With revPBE, we obtain for TaSnSe4 in P2/m a density of states within about 0.2 eV of the Fermi level of 0.418 states/eV per atom.
Calculations on tetragonal Au2TiMoO6 (gold titanium molybdenum oxide) in P4/mmm with PBEsol+U (remark: doubtful) yield a density of states within about 0.2 eV of the Fermi level of 0.222 states/eV per atom.
With LDA, we obtain for an ultrathin sheet of NbSn3S8 (niobium tin sulfide) a density of states within about 0.2 eV of the Fermi level of 0.352 states/eV per atom.
With r2SCAN+rVV10, we obtain for tetragonal intermetallic LaInPb in I41md a density of states within about 0.2 eV of the Fermi level of 0.562 states/eV per atom.
With LDA, we obtain for rhombohedral silver antimony selenide in R-3m (remark: doubtful) a density of states within about 0.2 eV of the Fermi level of 0.135 states/eV per atom.
Calculations on rhombohedral HgRuP2 (mercury ruthenium phosphide) in R3m (at 6 GPa) with revPBE yield a density of states within about 0.2 eV of the Fermi level of 0.724 states/eV per atom and a mean Fermi velocity of 4.056 10⁵ m/s.
Calculations on rhombohedral TiNaTeSe in R3m (at 8 GPa) with PBE yield a density of states within about 0.2 eV of the Fermi level of 0.621 states/eV per atom and a mean Fermi velocity of 3.224 10⁵ m/s.
Calculations on orthorhombic ordered Cu3Sn0.5Si0.5 in Pmm2 with PBEsol yield a density of states within about 0.2 eV of the Fermi level of 0.243 states/eV per atom.
With PBEsol, we obtain for TbAu2In in Fm-3m a density of states within about 0.2 eV of the Fermi level of 2.104 states/eV per atom, a mean Fermi velocity of 1.739 10⁵ m/s, a spin polarisation near the Fermi level of -79.48 % and a largest spin moment on one atom of 5.747 μB.
With PBEsol, we obtain for an ultrathin sheet of MoReS4 (molybdenum rhenium sulfide) (-0.75% biaxial strain in its plane) a density of states within about 0.2 eV of the Fermi level of 0.477 states/eV per atom, an energy relative to the unstrained cell of 1.311 meV/atom and a mean in-plane stress, positive in tension of -0.946 N/m.
With PW91, we obtain for orthorhombic intermetallic Ag4Bi in Ccce a density of states within about 0.2 eV of the Fermi level of 0.325 states/eV per atom.
Calculations on WTi3Si4 in Pmm2 (-1% biaxial strain in the (010) plane) with PBEsol yield a density of states within about 0.2 eV of the Fermi level of 0.467 states/eV per atom, an energy relative to the unstrained cell of 2.264 meV/atom and a mean in-plane stress, positive in tension of -2.612 GPa.
Calculations on B2 ZrRu in Pm-3m with PBE yield a density of states within about 0.2 eV of the Fermi level of 0.303 states/eV per atom, a mean Fermi velocity of 5.966 10⁵ m/s, a Drude plasma energy (mean over directions) of 4.660 eV and a resistivity times mean free path, ρλ (mean over directions) of 17.29 10⁻¹⁶ Ω m².
Calculations on orthorhombic intermetallic VMo4 in Fmmm with PBE yield a density of states within about 0.2 eV of the Fermi level of 0.557 states/eV per atom.
With r²SCAN, we obtain for Sn2FeNbO6 in P4/mmm a density of states within about 0.2 eV of the Fermi level of 0.107 states/eV per atom, a spin polarisation near the Fermi level of -27.04 % and a largest spin moment on one atom of 4.029 μB.
Calculations on CoIrNi2Ge4 in Pm with PBE yield a density of states within about 0.2 eV of the Fermi level of 0.317 states/eV per atom.
Calculations on monoclinic Ta2NbCN2 in Pm (+3% biaxial strain in the (100) plane, other dimensions held) with PBE yield a density of states within about 0.2 eV of the Fermi level of 0.241 states/eV per atom, an energy relative to the unstrained cell of 42.58 meV/atom and a mean in-plane stress, positive in tension of 17.96 GPa.
Calculations on HfTiGe2 in Pmn21 with PBEsol (remark: doubtful) yield a density of states within about 0.2 eV of the Fermi level of 0.273 states/eV per atom.
Calculations on tetragonal Cr2CN in P4/mmm (at 8 GPa) with r²SCAN yield a density of states within about 0.2 eV of the Fermi level of 0.524 states/eV per atom, a mean Fermi velocity of 2.847 10⁵ m/s, a spin polarisation near the Fermi level of 57.82 % and a largest spin moment on one atom of 2.481 μB.
Calculations on alpha-nickel(II) sulfide in P63/mmc with RPBE yield a density of states within about 0.2 eV of the Fermi level of 0.699 states/eV per atom and a mean Fermi velocity of 3.351 10⁵ m/s.
With PBEsol+D3(BJ), we obtain for monoclinic intermetallic Cu3Zn2Al5 in Cm (-1.2% uniaxial strain along [001]) a density of states within about 0.2 eV of the Fermi level of 0.249 states/eV per atom.
With PBEsol+SOC, we obtain for Ti4Nb2CN in P-3m1 a density of states within about 0.2 eV of the Fermi level of 0.997 states/eV per atom.
With PBE, we obtain for orthorhombic intermetallic TaW2Mo2 in Fmm2 a density of states within about 0.2 eV of the Fermi level of 0.463 states/eV per atom.
With r²SCAN, we obtain for hexagonal ordered Ni2Si0.5Ge0.5 in P-6m2 a density of states within about 0.2 eV of the Fermi level of 0.558 states/eV per atom.